Calculations on Mg3SeTe2 (space group P-6m2) with DFT-r2SCAN yield a mean electron effective mass of 0.39 electron masses.

Calculations on YGa2N3 (space group Immm) with DFT-PBE yield a mean electron effective mass of 0.09 electron masses.

With AM05, we obtain for In2GeSiO7 (space group Cm) a mean electron effective mass of 0.30 electron masses.

Calculations on ScPb2TaO6 (space group Amm2) with DFT-r2SCAN (remark: doubtful) yield a mean electron effective mass of 0.36 electron masses.

With DFT-PBEsol, we obtain for Mg3CdZn2S6 (space group P3m1) (constrained to the Mg3CdZn2Se6 lattice) a mean electron effective mass of 0.17 electron masses.

With DFT (LDA), we obtain for TiO2 (space group Fm-3m) (constrained to the ZrO2 lattice) a mean electron effective mass of 0.84 electron masses. In experiments on unstrained TiO2 (anatase, I41/amd), the electron mass is 1 m_e (single crystal).

Calculations on CdZn4SSe4 (space group Imm2) (+3.6% shear deformation between [001] and [100]) with DFT-PBEsol yield a mean electron effective mass of 0.09 electron masses.

With rev-vdW-DF2, we obtain for SnBr2 (space group Pnma) (-3.6% biaxial strain in the (001) plane) a mean electron effective mass of 0.82 electron masses.

With DFT-PBE, we obtain for LuScTa2O8 (space group Cm) (uniaxial strain ε = -3% along [100]) a mean electron effective mass of 0.95 electron masses.

Calculations on TaNbO5 (space group P21/m) (+1.5% shear strain between [001] and [010]) with DFT-PBEsol yield a mean electron effective mass of 0.57 electron masses.

Calculations on TaN (space group I41md) (+2% biaxial strain in the (001) plane) with DFT-r2SCAN (remark: doubtful) yield a mean electron effective mass of 0.54 electron masses.

With GLLB-SC, we obtain for ZrSnGeSi3N8 (space group R3m) (-1.2% uniaxial strain along [0001]) a mean electron effective mass of 0.24 electron masses.

Calculations on ScTaO4 (space group I41md) with DFT-r2SCAN yield a mean electron effective mass of 0.95 electron masses.

With DFT-r2SCAN, we obtain for Cu3NbSe2S2 (space group Cmm2) (-1% biaxial strain in the (001) plane) a mean electron effective mass of 1.12 electron masses.

Calculations on Zn5Se2Te3 (space group I-4m2) with mBJ yield a mean electron effective mass of 0.18 electron masses.

With DFT-r2SCAN, we obtain for a 2D sheet of CdCl2 a mean electron effective mass of 0.47 electron masses.